Simulation summary

We ran phonons alone in r²SCAN, at 300 K on Ti6Os5Cd (P4/mmm) and found that its electronic mean free path ℓ at T = 300 K calculated with r²SCAN is 21.9 nm.
We ran r²SCAN on Sn3Ge (Pmc21, no. 26) and found that its volume per atom is 32.0 Å3/atom.